Computed values

K$_2$Sc$_2$NpS$_6$ (No. 12) was studied in r2SCAN+rVV10 shifted to the HSE06 gap, where its RI (long-wavelength limit) equals 2.18, its electronic dielectric constant equals 4.74, its real refractive index (589 nm) equals 2.28, its birefringence in the long-wavelength limit equals 0.196, its optical birefringence at 589 nm equals 0.244 and its Abbe's number equals 15.
Within r2SCAN+rVV10, P$_2$Se (No. 11) is found to have a hole density-of-states effective mass of 0.51 m_0, a hole effective density of states (Nv) at 300 K of 9e+18 cm^-3 and a VB1–VB2 splitting of 0.93 eV.